First-principles data

We ran rVV10 on intermetallic MnPd (P4/mmm, tetragonal) (at 6 GPa) (remark: not the ground state; doubtful: the average over energy may be far from the value at the Fermi level itself, and can even change the other way) and found that its electronic density of states near the Fermi level (within about 0.2 eV) is 0.542 states/eV per atom.

When LuIn₂BiTe₄ (lutetium indium bismuth telluride) (P2/m, monoclinic) is calculated with HSE06 (remark: doubtful: so small a gap may close between the k-points), the calculated VBM–CBM gap is 0.0 eV.

We ran HSE06 on Al₄As₃Sb (R3m, rhombohedral) (-2% uniaxial strain along [0001]) and found that its mean transverse normal strain is 0.426 %.

We ran PBEsol on Pb₂Sc₂O₅ (lead scandium oxide) (C2/m, monoclinic) and found that its directional harmonic mean hole mass ⟨1/mh*⟩⁻¹ is 1.357 m_e.